- rhombohedral InTi2N (space group #160): DFT (r2SCAN) N(E) within ~0.2 eV of EF 0.533 states/eV per atom, ⟨vF⟩ 3.009 10⁵ m/s
- orthorhombic IrZr3N (space group #63), neutral Zr-on-Ir antisite, 30 atoms per supercell: DFT (r2SCAN) mean outward relaxation of the nearest neighbours around the defect 0.059 Å, largest displacement of a host atom 0.090 Å
- WMoS3Se (space group P2/m), sheet, 1 layer: HSE06+D3 (remark: doubtful) E_vac − E_VBM 5.8 eV
- monoclinic PdAg2F4(010) surface (space group #14), film 4.4 angstroms in thickness: DFT-PBEsol surface formation energy 0.2 J/m2
- triclinic Ga2CuInO4 (space group #2), O-site N (site 2 of 4), 1 out of 16: r2SCAN+rVV10 (remark: doubtful: it includes the strain energy of another functional's geometry) ΔE_sub 3.6 eV
- triclinic CdBaSeSO8 (space group #1): DFT-PBEsol mixing energy relative to BaCdS2O8 and BaCdSe2O8 in the R-3 structure 3.019 meV per atom
- tetragonal Al2Zr3(100) surface (space group #136), film 11.4 angstroms in thickness: DFT-PBEsol N(E) within ~0.2 eV of EF 1.205 states/eV per atom
- Pb3Sn2Se2Te3 (space group R3m), Cl substituting for Se (next to 6 Pb), 25% Cl: DFT (r2SCAN) a 4.517 Å, lattice parameter c 54.35 Å, average distance from the dopant site to its 6 nearest neighbors 3.215 Å, ΔV/V (per-atom volumes) 1.181 %
- ZrRhCuIn (space group F-43m), (110) surface, 9.1 Å film: DFT-PBEsol N(E) within ~0.2 eV of EF 0.708 states/eV per atom
- Ga2GeO (space group Fdd2): DFT-PBEsol volume 17 Å3/atom
- tetragonal Al4NiRh5(110) surface (space group #123), film 6.3 angstroms in thickness: hybrid DFT (HSE06) N(E) within ~0.2 eV of EF 0.275 states/eV per atom, spin polarization near EF 0.94 %, largest atomic spin magnetic moment 1.415 μB
- tetragonal InRh4Mg5(110) surface (space group #123), film 4.4 angstroms in thickness: hybrid DFT (HSE06) WF 3.9 eV
- tetragonal ZrNaRb2OF5(100) surface (space group #107), film 12.3 angstroms in thickness: GAM (remark: doubtful: it includes the strain energy of another functional's geometry) surface formation energy 0.3 J/m2
- BiMnO3 (space group Pnma), (001) surface, 8.1 Å film: DFT-PBEsol N(E) within ~0.2 eV of EF 0.157 states/eV per atom, spin polarization near EF 90.52 %, largest atomic spin magnetic moment 3.301 μB
- La3Ni2IrZn3 (space group P-6): PET-OMat-S (machine-learned potential) Hill-averaged shear modulus GH 27.24 GPa, isotropic Young's modulus in the Voigt–Reuss–Hill (VRH) scheme 73.06 GPa, highest Gamma-point phonon wavenumber of the calculated cell 170.4 cm-1, mixing energy relative to LaIrZn and LaNiZn in the P-62m structure -14.36 meV per atom, Poisson's ratio from the Hill-averaged bulk and shear moduli 0.341, polycrystalline longitudinal sound velocity 3.686 km s⁻¹
- hexagonal CoSr3C3N3(0001) surface (space group #176), film 8.0 angstroms in thickness: DFT (r2SCAN) E_vac − E_VBM 2.1 eV
- NiPt3O8, neutral O vacancy (next to 1 Ni and 2 Pt) in a sheet, 36 atoms per supercell: AM05 (remark: doubtful: the cell isn't fully relaxed) electron affinity χ 6.6 eV
- rhombohedral AgIr3Sc4(11-20) surface (space group #166), film 11.4 angstroms in thickness: vdW-DF3-opt2 (remark: doubtful: it includes the strain energy of another functional's geometry) surface formation energy 1.7 J/m2
- Mo4Al3 (space group I4/mmm), neutral Al vacancy (next to 4 Al and 10 Mo), 35-atom cell: DFT (r2SCAN) mean outward relaxation of the nearest neighbours around the defect -0.042 Å, largest displacement of a host atom 0.084 Å
- Ga4Ir2Sc3, (001) surface slab, around 14 Å in thickness, indices relative to the ordered structure's axes, outermost Ga exchanged for Pb: DFT-PBEsol average nearest-neighbor distance 2.632 Å, z_max − z_min of the atomic positions 13.08 Å, dNN between a substituted site and the rest of the film 2.761 Å
- GeAs2 (space group Pbam), sheet, 2 layers: r2SCAN+D3(BJ) electron affinity χ 4.0 eV
- Al3CuRu2, (010) surface slab, ≈12-Å-thick layer, film plane {110} in the underlying cubic frame, outermost Ru exchanged for Ir: BLYP WF 4.2 eV
- monoclinic SbAs2Se6(110) surface (space group #15), film 15.8 angstroms in thickness: hybrid DFT (HSE06) WF 5.0 eV
- orthorhombic SnMnCs2Te4(001) surface (space group #70), film 19.0 angstroms in thickness: hybrid DFT (HSE06) largest atomic spin magnetic moment 4.538 μB
- monoclinic Mo7W5 (space group #12): DFT-PBEsol calculated band-gap energy 0.0 eV
- Ti10SiGe (space group C2/m): hybrid DFT (HSE06) (remark: doubtful: it includes the strain energy of another functional's geometry) mixing energy relative to Ti5Si and Ti5Ge in the Cmmm structure 0.790 meV per atom
- monoclinic ordered Cd0.4Zn0.6Se0.4Te0.6(010) surface (space group #8), film 8.6 angstroms in thickness: DFT (r2SCAN) electron affinity χ 3.7 eV
- monoclinic RhRu5 (space group #12): hybrid DFT (HSE06) (remark: doubtful: it includes the strain energy of another functional's geometry) formation energy from the elements 0.0 eV atom⁻¹
- TiNiGe2 (space group P4/nmm), (100) surface, 3.7 Å film: DFT (LDA) (remark: doubtful: it includes the strain energy of another functional's geometry) surface formation energy 1.5 J/m2
- CaNi3PdGa6 (space group Amm2): r2SCAN+rVV10 (remark: doubtful: it includes the strain energy of another functional's geometry) mixing energy relative to CaPd4Ga6 and CaNi4Ga6 in the P-6m2 structure -2.039 meV per atom
- Al4Co4Ni4CuAg3 (space group Immm): MACE-MPA-0 (machine-learned potential) volume 13 Å3/atom
- tetragonal NiPt2CoFe2 (space group #99): DFT (r2SCAN) net spin moment 1.6 μB/atom